ZrSi2 in P21/m
functional: DFT-PBEsol
near-Fermi-level density of states (DOS, window half-width ≈ 0.4 eV): 0.244 states/eV per atom

Hf2Ge, (101)-oriented film, thickness: approx. 8 Å
functional: DFT-PBEsol
lattice parameter a: 5.331 Å
b lattice parameter: 5.331 Å
average distance from each atom to its closest neighbor: 2.742 Å
vertical distance between the top and bottom atoms: 6.569 Å

YAP (yttrium orthoaluminate), (100) slab, 8.0 Å thick layer
functional: PW91
calculated minimum vertical band gap: 3.557 eV

orthorhombic TiNbO4 in #65, (010) slab, 6.7 Å thick layer
functional: DFT (LDA)
work function φ: 4.29 eV

monoclinic SnGeSb4Te8 in #8
functional: PBE+D3(BJ)
mean Sb–neighbor distance (6 nearest neighbors): 3.081 Å

tetragonal CdTeMoO6 in #113
functional: TPSS
electron band mass: 1.58 m₀

cubic hafnium orthosilicate (HfSiO4) in #216, (110) slab, 8.8 Å thick layer
functional: DFT-HSE06
calculated minimum vertical band gap: 1.781 eV

tetragonal LaC2 in I4/mmm, (110) surface, 5.5 Å film
functional: DFT-PBEsol
work function φ: 2.32 eV

trigonal Cd6Se5S in #157
functional: PET-OMAD-S (machine-learned potential)
volume: 27.6 A^3/atom

hcp Ir in P63/mmc
functional: DFT-r2SCAN
near-Fermi-level density of states (DOS, window half-width ≈ 0.2 eV): 1.177 states/eV per atom
Fermi velocity averaged over the Fermi surface: 5.316 10⁵ m/s

monoclinic HfZrTi4N6 in #12, (100) slab, 9.2 Å thick layer
functional: DFT-r2SCAN
remark: doubtful: it includes the strain energy of another functional's geometry
surface formation energy: 2.96 J/m^2

CoSbS in Pbca, (001) surface, 5.8 Å film
functional: PET-MAD-S 1.6 (machine-learned potential)
surface formation energy: 0.81 J/m^2

cubic ReSTe in #216, (001) slab, 15.3 Å thick layer
functional: SevenNet-0+D3(BJ) (machine-learned potential)
surface formation energy: 0.65 J/m^2

orthorhombic ZnSiN2 in Pna21, (010) surface, 6.3 Å film
functional: HSE06@PBE
electron affinity: 3.39 eV

monoclinic FeNbSe4 in #8, freestanding sheet, 2L
functional: r2SCAN+rVV10
remark: doubtful
density of states at the Fermi level: 0.234 states/eV per atom

monoclinic Y2Al3SnSi in #8
functional: DFT-r2SCAN
remark: doubtful: it includes the strain energy of another functional's geometry
formation enthalpy: -0.48 eV atom⁻¹

trigonal GeSi4C in #156, neutral Si vacancy (V_{Si}) (site 2 of 4), 24 atoms per supercell, pure elements as reference
functional: revPBE
remark: doubtful: it includes the strain energy of another functional's geometry
defect formation enthalpy ΔH_f: 2.89 eV

GaAl2 in P-3m1, Ge substituting for Ga, 1 in 9
functional: PET-MAD-S 1.6 (machine-learned potential)
substitution energy E_sub: 0.42 eV

thortveitite-type indium germanate in #12
functional: DFT-PBE
formation enthalpy: -1.62 eV atom⁻¹

tetragonal LaMn2Ge2 in #139, neutral La vacancy (V_{La}), 25 atoms per supercell, pure elements as reference
functional: PET-OMat-S (machine-learned potential)
defect formation enthalpy ΔH_f: 3.77 eV

MgHg2S2Se in P3m1, (11-20) surface, 6.4 Å film
functional: HSE06@PBE
calculated band gap: 2.14 eV

β-molybdenum monoboride, (001) slab, 7.7 Å thick layer
functional: PW91
near-Fermi-level density of states (DOS, window half-width ≈ 0.2 eV): 0.671 states/eV per atom

GeSb2Se2Te2, neutral Ge-on-Sb antisite (next to 6 Te) in a sheet, 28-atom cell, from the pure elements
functional: RPBE
remark: doubtful: it includes the strain energy of another functional's geometry
defect formation enthalpy ΔH_f: -0.08 eV

monoclinic SbGaSe2Te in #8
functional: PBEsol+D3(BJ)
remark: doubtful
near-Fermi-level density of states (DOS, window half-width ≈ 0.2 eV): 0.192 states/eV per atom

orthorhombic YHO2 in #31
functional: AM05
remark: doubtful: it includes the strain energy of another functional's geometry
formation enthalpy: -2.62 eV atom⁻¹

hexagonal aluminum monoxycarbide (Al2CO) in #187, (11-20) slab, 3.4 Å thick layer
functional: DFT-PBE
calculated minimum vertical band gap: 2.495 eV

SnSi2Ge3 in I-4m2, (100) surface, 6.1 Å film, hydrogen-capped
functional: PBE0@PBE
calculated minimum vertical band gap: 2.380 eV

rhombohedral Ca2Si3C in #155, neutral C vacancy (V_{C}), 24 atoms per supercell, pure elements as reference
functional: DFT-r2SCAN
remark: doubtful: it includes the strain energy of another functional's geometry
defect formation enthalpy ΔH_f: -0.79 eV

Nb4Te3SSe4, freestanding sheet
functional: DFT-PBE
remark: doubtful: it includes the strain energy of another functional's geometry
formation enthalpy: -0.67 eV atom⁻¹

hexagonal tin carbide (SnC) in #186
functional: DFT-PBEsol
calculated minimum vertical band gap: 0.891 eV

orthorhombic CrAlO2Cl2 in #25
functional: PBE+D3(BJ)
lattice parameter a: 3.161 Å
b lattice parameter: 3.783 Å
cell length c: 7.805 Å

wurtzite boron phosphide, (10-10) slab, 8.3 Å thick layer
functional: DFT-PBE
average distance from each atom to its closest neighbor: 1.907 Å
distance between the top and bottom atomic planes of the slab: 6.487 Å
separation of the closest pair of atoms: 1.832 Å